Calculated properties

Formula & System & Method & Remark & Initial-state O 1s binding-energy shift (relative to its element's mean in the defect-free film) [eV] & Initial-state O 1s binding-energy shift (relative to the same atom without the defect) [eV] \\
\hline
a-InGaZnO$_{4}$ (cooling rate 270 K/ps) & O atom (bonded to 2 In and 2 Zn; 2.71 Å from the defect) at interstitial H (charge -1; as H on metal; nearest metals Zn at 1.6 Å, Zn at 2.0 Å, In at 2.7 Å, Ga at 2.8 Å and Zn at 3.1 Å) & DFT-r2SCAN & not checked against measurements; a learned potential made the glass; usually not the lowest form at this charge; includes a lasting rearrangement of the glass; without the cell's charged background, about 0.2 eV higher per unit of positive charge; with the core hole its sign may differ & -0.34 & -0.07 \\
amorphous phase of In-Ga-Zn-O with 1:1:2 cation stoichiometry & O atom (neighbours Ga at 1.91 Å (which has 4 O), Zn at 2.01 Å (4 O), Zn at 2.06 Å (3 O), In at 2.19 Å (4 O); 2.62 Å from the defect) at an O vacancy holding one H (charge +1; as H on metal; the missing O was bonded to 2 In and 2 Zn; nearest metals Zn at 1.8 Å, In at 2.1 Å, In at 2.3 Å, Zn at 2.5 Å and In at 3.1 Å) & DFT-r2SCAN & not checked against measurements; a learned potential made the glass; without the cell's charged background, about 0.2 eV higher per unit of positive charge; with the core hole its sign may differ & 0.79 & 0.43 \\